Calculated properties

We ran r²SCAN+rVV10 on a surface Ti atom (bonded to 5 N, and to N of the adsorbate; level with the adsorbate-free surface's top heavy atom; one of 3 alike) beside the adsorbed product of the step W(NtBu)2(NMe2)2 → W(NtBu)2(NMe2)* + NMe2* on clean TiN(100) slab (surface coverage 0.86 nm⁻²) (remark: the product may have lower forms) and found that its shortest bond length Ti-N is 2.09 Å, its longest bond length Ti-N is 2.15 Å and its bond length Ti-N (to the adsorbate) is 2.16 Å.